{"compound": "*SiI2 → *SiI + *I on the Co/Si-terminated CoSi(100) facet", "method": "harmonic transition-state theory on optB88-vdW//rev-vdW-DF2", "remark": "the same calculation in rev-vdW-DF2 missed its lab check on barriers", "200 °C forward rate constant, log10(k/s⁻¹)": 11.0, "300 °C forward rate constant, log10(k/s⁻¹)": 11.3, "400 °C forward rate constant, log10(k/s⁻¹)": 11.5, "log10 of the reverse rate coefficient in s⁻¹ per surface site at 300 °C, for unit coverages of the reacting species": 11.3, "log10 of the reactive sticking probability at 300 °C": 0.0}
{"compound": "loss of a C atom from CNH* to the Ru(0001) surface, leaving NH* + C*", "method": "harmonic transition-state theory on rev-vdW-DF2", "remark": "this method missed its lab check on barriers", "200 °C forward rate constant, log10(k/s⁻¹)": 3.0, "300 °C forward rate constant, log10(k/s⁻¹)": 4.7, "400 °C forward rate constant, log10(k/s⁻¹)": 5.9, "log10 of the reverse rate coefficient in s⁻¹ per surface site at 300 °C, for unit coverages of the reacting species": -3.4}